[r2SCAN meta-GGA] cubic O3SrTi (space group Pm-3m, cubic), Rh on the Sr site (remark: the spin is unsure): Rh site-projected magnetic moment inside the PAW augmentation sphere, defect charge 0 = 0.81 Bohr magnetons